Calculated properties

tetragonal Ca3Mg4 intermetallic (space group I4/mmm)
functional: r²SCAN
V/N: 30.2 A^3/atom

orthorhombic U2Ir3Si5 (uranium iridium silicide) (space group Ibam)
functional: r²SCAN
V/N: 16.8 A^3/atom